First-principles data

Crystal; Space group; Functional; Remark; Result
monoclinic ordered In0.5Al0.5Te; Cc; PET-OMAD-S (machine-learned potential); -; "shear modulus (VRH average) 14.20 GPa; Young's modulus E in the Hill approximation 34.73 GPa; Poisson's ratio (Voigt–Reuss–Hill average) 0.223; longitudinal wave velocity of the polycrystalline aggregate 2.682 km/s; S-wave velocity of the polycrystalline material 1.600 km/s; Θ_D (elastic) 170.2 K"
tetragonal K2CdSiTe4; I-42m; PBEsol; -; "shear modulus (VRH average) 10.29 GPa; Young's modulus E in the Hill approximation 26.29 GPa; second-order elastic constant C11 31.77 GPa; second-order elastic constant C12 13.16 GPa; second-order elastic constant C13 9.26 GPa"
monoclinic AgCoS2; C2/m; PBEsol; doubtful: it relaxed to a cell whose proportions differ from the given one's by over 8%; "shear modulus (VRH average) 33.84 GPa; Young's modulus E in the Hill approximation 91.99 GPa; max. Γ phonon freq. (computed cell) 412.1 1/cm; Poisson's ratio (Voigt–Reuss–Hill average) 0.359"
monoclinic ordered Bi2Te0.5Se2.5; Cm; PET-OMat-S+D3(BJ) (machine-learned potential); -; "shear modulus (VRH average) 17.15 GPa; Young's modulus E in the Hill approximation 44.21 GPa; max. Γ phonon freq. (computed cell) 169.4 1/cm; mixing enthalpy with respect to R-3m Bi2Te3 and R-3m Bi2Se3 -3.512 meV/atom; Poisson's ratio (Voigt–Reuss–Hill average) 0.289"
rhombohedral Ga3AlBN5; R3m; PET-MAD-S 1.6 (machine-learned potential); -; "shear modulus (VRH average) 69.13 GPa; Young's modulus E in the Hill approximation 186.9 GPa; second-order elastic constant C11 279.7 GPa; second-order elastic constant C12 223.3 GPa; second-order elastic constant C13 96.81 GPa; second-order elastic constant C33 501.4 GPa"
rhombohedral Zr2Mo3Al; R-3m; SevenNet-0 (machine-learned potential); -; "shear modulus (VRH average) 35.87 GPa; Young's modulus E in the Hill approximation 100.4 GPa; second-order elastic constant C11 227.2 GPa; second-order elastic constant C12 168.7 GPa; second-order elastic constant C13 120.6 GPa; second-order elastic constant C33 224.5 GPa"
orthorhombic TaW3Mo4; Pmm2; PET-OMAD-S (machine-learned potential); -; "shear modulus (VRH average) 106.1 GPa; Young's modulus E in the Hill approximation 281.1 GPa; Poisson's ratio (Voigt–Reuss–Hill average) 0.325; longitudinal wave velocity of the polycrystalline aggregate 5.314 km/s; S-wave velocity of the polycrystalline material 2.705 km/s; Θ_D (elastic) 358.3 K"
SrCaNCl; R3m; PBEsol; -; "shear modulus (VRH average) 35.68 GPa; Young's modulus E in the Hill approximation 88.83 GPa; total energy with respect to the P63mc structure -4.59 meV/atom; Poisson's ratio (Voigt–Reuss–Hill average) 0.245; longitudinal wave velocity of the polycrystalline aggregate 5.404 km/s"